Simulation summary

Within HSE06, H_i near the SiO2/Si0.75Ge0.25(001) interface, Si0.75Ge0.25 strained to Si (2.0 Å deep in the amorphous SiO2 measured from interface #2, number of bonds: 1 to O for charge +1 e, 1 to H for charge -1 e) (remark: one site in one model; a metastable level; the defect moves or rebonds away from this site; this method missed its lab check) is found to have a transition level above valence band of Si0.75Ge0.25 (+1/0) of 0.63 eV, a transition level below conduction band of Si0.75Ge0.25 (+1/0) of 0.28 eV, a transition level above valence band of amorphous SiO2 (+1/0) of 4.90 eV and a transition level below conduction band of amorphous SiO2 (+1/0) of 2.57 eV.
Within HISS, a Si vacancy near the interface of HfO2/SiO2 on Si0.75Ge0.25(001) strained to Si (7.3 Å into the Si0.75Ge0.25 from interface 1, the upper (001) face of Si0.75Ge0.25 against SiO2, at a site bonded to 2 Ge + 2 Si) (remark: one site in one model; a nearby site is lower; a lower state of another sort isn't counted; not converged with the cell's size; the same calculation in HSE06 missed its lab check) is found to have a transition level above valence band of Si0.75Ge0.25 (+1/0) of 0.08 eV.
a Si vacancy near the pseudomorphic Si0.75Ge0.25/Si(001) interface (7.5 Å into the Si from interface 1, at a site bonded to 4 Si) was studied in r2SCAN (remark: one site in one model; one charge is only metastable; the same calculation in HSE06 missed its lab check), where its transition level above valence band of Si0.75Ge0.25 (+2/+1) equals -0.26 eV and its transition level above valence band of Si0.75Ge0.25 (+1/0) equals -0.17 eV.